{"formula": "N2O(ads) → NO(ads) + N(ads) on the Ni(111) surface", "xc": "rev-vdW-DF2", "remark": "this method missed its lab check", "reaction barrier measured from the adsorbed reactant [eV]": 0.34, "transition-state energy referenced to the vapor-phase reactant [eV]": -0.26}
{"formula": "the gas-phase ion-pair formation e⁻ + ReO(OMe) → Re(OMe)⁺ + O⁻ + e⁻", "xc": "r2SCAN-D4//ωB97X-D3(BJ)", "remark": "not checked against measurements", "thermodynamic threshold energy at 0 K [eV]": 12.93}
{"formula": "Si_C near the interface of SiO2 with the polar (0001) and (000-1) faces of 4H-SiC", "case": "6.4 Å deep in 4H-SiC from interface 1, SiO2 on the (0001) Si face, 4-fold Si-coordinated site", "xc": "TASK", "remark": "one site in one model; shallow levels aren't counted", "stable charge state in the p-type limit (EF at the top of the 4H-SiC valence band) [e]": 1, "stable defect charge in the n-type limit (EF = E_CBM) of 4H-SiC [e]": 0.00}
{"formula": "glassy SrTiO3", "case": "reaction Sr-O + H2O → Sr-OH + H-O of one molecule with one Sr-O bond, at one 2.41 Å bond picked for a low product, with the attacked Sr bonded to 7 O, and the leaving O to 1 Ti and 3 Sr at angles of 98°, 112° and 116° to the bond, before the molecule comes", "xc": "r2SCAN+rVV10", "remark": "a learned potential made the glass", "Bader effective charge of the Sr being attacked [e]": 1.63, "net atomic charge of the leaving O from Bader analysis [e]": -1.29}
{"formula": "amorphous Ga-Zn oxide (Ga:Zn = 1:2)", "case": "Zn atom (bonded to 4 O; 3.99 Å from the defect) at an O vacancy (charge 0; the missing O was bonded to 4 Zn; nearest metals Zn at 1.5 Å, Zn at 1.5 Å, Zn at 1.8 Å, Ga at 2.9 Å and Zn at 3.0 Å)", "xc": "r²SCAN", "remark": "not checked against measurements; a learned potential made the glass; with the core hole its sign may differ", "initial-state Zn 1s core-level binding energy shift relative to the Zn average in the defect-free film [eV]": -0.52, "initial-state Zn 1s core-level binding energy shift relative to the same atom in the defect-free structure [eV]": -0.01}
{"formula": "polar Pca2₁ phase of Hf0.5Zr0.5O2 with 6.25 cat.% Gd and compensating vacancies on 1.56% of O sites", "case": "0 GPa, one Hf15Zr15Gd2O63 quasirandom supercell, spatially uniform +P to −P switching, cross-plane oxygen motion through Pbcm", "xc": "r2SCAN+rVV10", "remark": "4f levels left out", "volume per cation at the transition state [Å3]": 33.22, "calculated bandgap energy (at the transition state) [eV]": 3.86}
{"formula": "CH3NCH2O(ads) → CH3NCHO(ads) + H(ads) on the Cu(111) surface", "xc": "RPBE//rev-vdW-DF2", "reaction barrier measured from the adsorbed reactant [eV]": 0.69}
{"formula": "unrelaxed (coherent) Si0.75Ge0.25(001)-(2×1) layer with the in-plane lattice of Si, −1.0% strain, H-terminated surface", "case": "reaction Si3H8(g) + H* → SiH3* + Si2H6(g) (exchange with a surface group; the molecule's Si atom gives one of its own H atoms to the leaving group, and takes the surface's) at a surface Si atom, 2.36 nm² supercell", "xc": "transition-state theory on r2SCAN+rVV10", "remark": "not checked against measurements; one random arrangement of the alloy", "log10(rate/s⁻¹) per free site from the gas at 1 Torr, 400 °C": -10.2, "log10(rate/s⁻¹) per free site from the gas at 1 Torr, 600 °C": -7.4, "log10(rate/s⁻¹) per free site from the gas at 1 Torr, 800 °C": -5.6, "log10(rate/s⁻¹) per free site from the gas at 1 Torr, 1000 °C": -4.4, "log10(k/s⁻¹) from the adsorbed state at 400 °C": -1.2, "log10(k/s⁻¹) from the adsorbed state at 600 °C": 2.1}